First-principles data

1. low-density a-InGaZnO$_{4}$ model with ρ = 4.75 g·cm⁻³, Ga atom (neighbours O at 1.82, 1.84, 1.86 and 1.86 Å; nearest metal In at 2.95 Å; 3.3 Å from the defect) at an O vacancy holding one H (charge 0; as H on metal; the missing O was bonded to 2 In and 1 Ga; nearest metals Ga at 1.6 Å, In at 2.3 Å, In at 3.2 Å, Ga at 3.3 Å and In at 3.6 Å): LAK on r²SCAN geometries (remark: a learned potential made the glass; this form is never the stable one in HSE06) s-projected atomic spin population (PAW sphere) 0.004 electrons, p spin population ρ$_{p}$ inside the atom's PAW sphere 0.006 electrons, d-orbital spin population in the atom's PAW sphere 0.002 electrons